Calculated properties

## reaction Ru(MeCp)2* + O* → Ru(MeCp)* + cyclo[C(CH3)(O)CHCHCHCH]* on Ru(0001) precovered with 7.5 O per nm², A = 1.59 nm²
optB88-vdW//rev-vdW-DF2 results
remark: the same calculation in rev-vdW-DF2 missed its lab check on clean surfaces' barriers; only an estimate, as no saddle converged; the clean surface's cell may differ in width; the clean surface's value is doubtful; it binds differently on the clean surface
energy of the transition state less that on the clean surface, both relative to the gas: 1.99 eV

## amorphous InGaZnO4 (a-InGaZnO4), In atom (bonded to 6 O; to 5 O without the defect; 2.79 Å from the defect) at an O vacancy holding two H (charge 0; as one H on metal and a hydroxyl; the missing O was bonded to 3 In; nearest metals In at 2.0 Å, In at 2.2 Å, In at 2.3 Å, Zn at 3.0 Å and In at 3.2 Å)
LAK on r²SCAN geometries results
remark: such values missed their lab check, which had only other elements; a learned potential made the glass; includes a lasting rearrangement of the glass; the sign means little, as η is near 1
quadrupole coupling C_Q of ¹¹⁵In: -189 MHz

## hydrogen-terminated silicon (111) with one Si-H bond per top-layer atom, etch step (*Si)3SiH + Br(g) → (*Si)3Si• + HBr(g) (Br• taking H), in-plane cell area of 1.15 nm²
HSE06-D3(BJ)//r²SCAN+rVV10 with a ωB97M-V cluster correction results
remark: not checked against measurements; the product is barely a minimum
desorption energy of the gaseous product: 0.14 eV

## A-La2O3, substitutional Co on the La site (Co_La), N↑ − N↓ equivalent to 4 μB at q = 0 and 3 μB at q = -1
DFT-r2SCAN results
remark: the host also self-traps holes; such energies were too low in their lab check
vertical emission energy if radiative (hole capture at charge -1): 0.70 eV
vertical photoionization energy (hole release from charge 0): 2.84 eV

## 4-cation-layer rutile (P42/mnm) SnO2(110) slab in vacuum, 2×1 (43 Å²), 1×[O ⟶ 2 F] on each face
LDA on r²SCAN+rVV10 geometries results
remark: not checked against measurements
surface energy (mean of both faces, relative to the crystal and free HF and H2O at 0 K): 0.57 J/m2
energy relative to the bulk rutile (P42/mnm) phase and free HF and H2O at 0 K: 192.7 meV per cation
energy change from the bare film (per O replaced by 2 F, taking up HF and giving off H2O, negative if favorable): -2.070 eV
magnitude of the difference between its faces' vacuum levels: 0.00 eV

## diamond (C), Ge-C pair (Ge_C–C_i), charge -1, Cs symmetry, local vibrational mode: the 5th highest of 5 found about its light atoms, mostly of atoms other than the defect's C
DFT-r2SCAN results
remark: the defect has a further local mode, which wasn't calculated
harmonic wavenumber: 1407 cm-1
harmonic wavenumber (¹³C in place of ¹²C at the defect's C): 1405 cm-1

## clean β-Ga2O3 (010) surface, ordered monolayer of the carboxylic acid C19H38O2 (R-COOH → RCOO* + H*, R = octadecyl, H* on a surface anion), packing density 4.37 molecules/nm², 3 per supercell
rev-vdW-DF2 results
remark: this kind of calculation missed its lab check
monolayer thickness (from the uncoated surface's top atom to the molecules', not counting H): 20.3 Å

## Pt(111) (clean surface), surface Pt atom (bonded to 9 Pt, and to O of the adsorbate; level with the adsorbate-free surface's top heavy atom; one of 2 alike) beside intact adsorbed OH, adsorbed at an areal density of 0.94/nm²
r²SCAN on r²SCAN+rVV10 geometries results
Bader charge of Pt (ground state): 0.15 e
Bader charge of Pt (with the core hole, counting its charge): 0.17 e

## arsenic vacancy (V_As) close to the interface of gallium-terminated GaAs(001) with HfO2, 4.7 Å into the GaAs from interface 1, the upper cation-terminated (001) face of GaAs against HfO2, at a site bonded to 4 Ga, Fermi level at the VBM of GaAs, against grey As
DFT-HSE06 results
remark: one site in one model; not checked against measurements
formation energy (charge +3): 3.32 eV
formation energy (charge +2): 3.30 eV
formation energy (charge +1): 2.95 eV
formation energy (charge 0): 3.65 eV

## Mo(110) (clean surface), surface Mo atom (bonded to 10 Mo, and to 2 C of the adsorbate; 0.2 Å above the adsorbate-free surface's top heavy atom) beside intact adsorbed HfCp(NMe2)3, adsorbed at an areal density of 0.89/nm²
r²SCAN ΔSCF on r²SCAN+rVV10 geometries results
remark: its lab check passed, but had no case like this; partly dissociated, with a bond stretched by over 18%
core-level Mo 3d5/2 binding energy (from the Fermi level, calibrated to one measured line): 227.99 eV
core-level Mo 3d5/2 binding-energy shift (relative to the substrate's own line): 0.10 eV
initial-state part of the Mo 3d5/2 shift (relative to the substrate's own line): 0.25 eV
final-state (screening) part of the Mo 3d5/2 shift (relative to the substrate's own line): -0.15 eV

## the aqueous conversion of [Cd(C2O4)2(H2O)2]²⁻ (distorted octahedral, singlet, ligand bound by 4 carboxyl O) to [Cd(C2O4)2(H2O)]²⁻ (trigonal bipyramidal, singlet, ligand bound by 4 carboxyl O), balanced by liquid water; ligand, in any protonation state: oxalate
r²SCAN-D4/SMD//B3LYP-D4 with no outer waters results
remark: not checked against measurements
standard Gibbs energy change at 25 °C: 1.3 kJ/mol

## 4H-SiC, Cl-P pair (Cl_C–P_C), 4H polytype, charge -1, spin 1/2, on the hexagonal site of C and the quasi-cubic site of C, about C1 symmetry, nucleus: P with 4 Si at 2.10 to 2.15 Å, part of the defect, 4.85 Å from the atom with the most spin
DD-PBE0 on HSE06 geometries results
remark: probably depends on the cell's size; the isotropic part lacks core polarization
isotropic ³¹P hyperfine coupling a: -0.86 MHz
axial ³¹P hyperfine coupling b (A∥ = a + 2b): 0.12 MHz

## amorphous In2O3, In atom (bonded to 5 O; to 6 O without the defect; 3.70 Å from the defect) at interstitial H (charge +1; as a hydroxyl; nearest metals In at 2.6 Å, In at 2.7 Å, In at 2.7 Å, In at 2.9 Å and In at 2.9 Å)
HSE06 on r²SCAN geometries results
remark: such values missed their lab check, which had only other elements; a learned potential made the glass
quadrupole coupling C_Q of ¹¹⁵In: -164 MHz

## wurtzite ZnO co-doped with Na (16.7% of cation sites) and Y (16.7% of cation sites), no applied stress, one quasirandom Zn32Na8Y8O48 supercell, single-domain homogeneous reversal by way of the h-BN-type structure
DFT (LDA) results
remark: not checked against measurements
switching barrier: 42.6 meV per formula unit
energy of the reversed state relative to the start, with the dopants left in place: -8.2 meV per formula unit
spontaneous polarization (half the charge switched along c): 66.9 μC/cm²

## O vacancy with added 2 Cl near the interface of SiO2 on Si(001) (model 2), 0.8 Å deep in Si, measured from interface 1
TASK results
remark: one site in one model; one charge is only metastable; the passivant doesn't stay bonded at the defect; includes a wider rearrangement of the stack; the same calculation in HSE06 missed its lab check
transition level above valence band of Si (0/-2): 1.61 eV

## O3≡Si• dangling bond near the SiO2/Si0.5Ge0.5(001) interface, with the Si0.5Ge0.5 pseudomorphically strained to Si, 3.6 Å into the amorphous SiO2 from interface 2, total charge 0, reaction: Si• + NH3 → Si-NH2 + H
r²SCAN+rVV10 results
remark: one path at one site in one model; the bonds that change differ from those named; an end point may not be fully relaxed; the products have a lower arrangement; not checked against measurements
energy of the final state relative to the neutral dangling bond alone and NH3 in the gas: -0.42 eV